Simulation summary

Within r2SCAN+SOC, TaNiTe2 (#53) (r2SCAN structure, axes c < b < a) (remark: without dispersion, so weakly bound layers or chains may lie too far apart) is found to have a product ρλ of resistivity and mean free path (constant mean free path, along a) of 86.5 ×10⁻¹⁶ Ω m², a product ρλ of resistivity and mean free path (constant mean free path, along b) of 111 ×10⁻¹⁶ Ω m², a product ρλ of resistivity and mean free path (constant mean free path, along c) of 19.6 ×10⁻¹⁶ Ω m² and a product ρλ of resistivity and mean free path (constant mean free path, from the conductivity's mean over directions) of 41.9 ×10⁻¹⁶ Ω m².
MoAl5 (#182) (r2SCAN structure) was studied in r2SCAN+SOC, where its product ρλ of resistivity and mean free path (constant mean free path, along a) equals 23.9 ×10⁻¹⁶ Ω m², its product ρλ of resistivity and mean free path (constant mean free path, along c) equals 29.4 ×10⁻¹⁶ Ω m² and its product ρλ of resistivity and mean free path (constant mean free path, from the conductivity's mean over directions) equals 25.5 ×10⁻¹⁶ Ω m².